Computed values

crystal & symmetry & method & result \\
\hline
orthorhombic LiCa$_2$CuP$_2$ & #62 & DD-RSH-CAM with spin-orbit coupling & calculated DD-RSH-CAM minimum direct gap minus fundamental gap 0.05 eV \\
tetragonal Ba$_2$ZnI$_2$Cl$_4$ & #139 & r2SCAN+rVV10 & net spin moment 0.00 Bohr magnetons per atom \\